First-principles data

tantalum at the Σ11 [1-10](113) symmetrical tilt grain boundary in body-centered cubic molybdenum, substituting for Mo, 3.04 solute atoms per nm² by LAK + Landauer transport (remark: the same calculation in r2SCAN missed its lab check on pure metals' clean boundaries; may not be converged) → solute contribution to the specific grain boundary resistance -0.016 fΩ m², AR 0.894 fΩ m², mean electron reflection probability 51.2 %, area-normalised Landauer conductance, G/A 0.5734 ×10¹⁵ S/m²